{"compound": "trigonal CoRu3", "space_group": "P-3m1", "method": "DFT (r2SCAN)", "bulk modulus [GPa]": 293}
{"compound": "RbZnSb", "space_group": "P63/mmc", "method": "r2SCAN+rVV10", "bulk modulus [GPa]": 30}
{"compound": "rhombohedral Fe4Mo5Na9O28P", "space_group": "R3m", "method": "r2SCAN+U", "bulk modulus [GPa]": 73}
{"compound": "tetragonal Cu2GaMn6", "space_group": "I4/mmm", "method": "DFT (r2SCAN)", "bulk modulus [GPa]": 99}
{"compound": "orthorhombic B2HfRu", "space_group": "Pnma", "method": "DFT (r2SCAN)", "bulk modulus [GPa]": 254}
{"compound": "MnTeO3", "space_group": "Pnma", "method": "r2SCAN+U", "bulk modulus [GPa]": 86}
{"compound": "hexagonal Al3RuTh2", "space_group": "P63/mmc", "method": "DFT (r2SCAN)", "bulk modulus [GPa]": 108}
{"compound": "triclinic ordered TiGe0.25Si1.75", "space_group": "P-1", "method": "DFT (r2SCAN)", "bulk modulus [GPa]": 132}
{"compound": "monoclinic BLiO4Si", "space_group": "Pc", "method": "DFT (r2SCAN)", "bulk modulus [GPa]": 101}
{"compound": "Li2MgFeO4", "space_group": "C2221", "method": "r2SCAN+U", "bulk modulus [GPa]": 121}
{"compound": "tetragonal CrPt2Rh", "space_group": "P4/mmm", "method": "DFT (r2SCAN)", "bulk modulus [GPa]": 237}
{"compound": "Fe3VSeS3", "space_group": "Cc", "method": "r2SCAN+D4", "bulk modulus [GPa]": 89}